BaCuO2 (Cmcm)
functional: r2SCAN+U
density: 5.86 g/cm³
energy above competing phases: -25 meV/atom

monoclinic Hf2GeSeS4 (P2_1/m, No. 11)
functional: DFT (r2SCAN)
density: 5.45 g/cm³
energy above competing phases: 12 meV/atom
cohesive energy: 5.28 eV/atom

pyrochlore Ir2Ca2O7
functional: DFT (r2SCAN)
density: 7.24 g/cm³
energy above competing phases: -13 meV/atom
cohesive energy: 5.28 eV/atom
states at Fermi level: 0.44 per eV per atom

trigonal Sr3TeSe2 (P-3m1, No. 164)
functional: r2SCAN+rVV10
density: 4.67 g/cm³
energy above competing phases: 15 meV/atom
cohesive energy: 4.55 eV/atom

tetragonal VSr2O4 (I4/mmm, No. 139)
functional: r2SCAN+U
density: 5.21 g/cm³
energy above competing phases: -12 meV/atom

W17GaP2 (P4/mmm)
functional: DFT (r2SCAN)
density: 16.52 g/cm³
cohesive energy: 7.24 eV/atom
states at Fermi level: 0.453 per eV per atom

A-Nd2O3
functional: DFT (r2SCAN)
density: 7.21 g/cm³
energy above competing phases: 6 meV/atom
measured: density = 7.24 g/cm³

orthorhombic CoMoB4 (Pmma, No. 51)
functional: DFT (r2SCAN)
density: 6.37 g/cm³
energy above competing phases: 148 meV/atom
cohesive energy: 6.03 eV/atom
states at Fermi level: 0.22 per eV per atom